DFT results

compound; symmetry; case; functional; result
MoC(105) surface; I41md; -; DFT (r2SCAN); E_surf 3.5 J/m²
V3MoO6; R3; -; spin-polarised G₀W₀@HSE06 (with PBEsol+U's spin-orbit coupling added); "conduction-band-edge exchange splitting ΔEex (G₀W₀/HSE06 + SOC) 0.00 eV; HSE06+G0W0 band gap with spin-orbit coupling 2.04 eV; E(lowest empty d) − E_CBM (G₀W₀/HSE06 + SOC) 0.00 eV"
Ba2LaNiAs3; Cmcm; -; the learned potential PET-OMATPES, at its own relaxed structure and not DFT's; "volume after relaxation with a machine learning potential 30.28 Å3/atom; ML-potential energy of formation for structures optimised with the same potential -1.202 eV/atom; MLIP energy above competing phases (MLIP-relaxed structures) 123 meV per atom"
MgVSi2O6; C2/c; -; r²SCAN+U; "mass density 3.67 g/cm3; energy relative to competing phases 20 meV per atom"
CaFeO2; P-421m; start: r²SCAN; spin-polarised G₀W₀@r²SCAN; E(lowest empty d) − E_CBM (G0W0, r2SCAN starting point) 0.00 eV
Mn3Co4Ge; P4/mmm; -; DFT (r2SCAN); average volume per atom 11 Å3/atom
Mn2WO5; Cc; -; r²SCAN+U; magnetic moment per atom 0.0 μ_B/atom
BiGaO3; Pmc21; -; r²SCAN, harmonic; "lowest Γ-point optical phonon frequency (r2SCAN, negative if imaginary) 41 cm^-1; r2SCAN wavenumber of the highest optical mode at Γ excluding the non-analytical term 691 cm^-1; r2SCAN frequency of the softest cell-doubling mode (imaginary shown as negative) 36 cm^-1; largest-magnitude imaginary frequency in the r2SCAN phonon spectrum (shown as negative, 0 if none) 0 cm^-1; highest phonon frequency calculated with r2SCAN 727 cm^-1; average phonon frequency (r2SCAN) 318 cm^-1"
Li4O(O2); C2/m; -; DFT (r2SCAN); formation energy from the elements -1.7 eV/atom
Sb2SiS5; P-1; -; r²SCAN+rVV10; formation energy from the elements -0.4 eV/atom
Pt2In2Te5; I4/mmm; -; r²SCAN+rVV10; average volume per atom 28 Å3/atom
Ru2SiO6; P21; -; DFT (r2SCAN); formation energy from the elements -1.8 eV/atom
Rb2PdCr2Te4; P42/nnm; -; hybrid DFT (HSE06); calculated Eg 0.0 eV
CuMg4O5; C2/m; -; r²SCAN+U; average volume per atom 9 Å3/atom
Fe4Rh3Ir9; Pm-3n; -; DFT (r2SCAN); "mass density 17.15 g/cm3; energy relative to competing phases 28 meV per atom; cohesive energy Ec 6.29 eV/atom; density of states at the Fermi level 0.89 per eV per atom"
Na3Si3N5; Cm; -; hybrid DFT (HSE06); average volume per atom 11 Å3/atom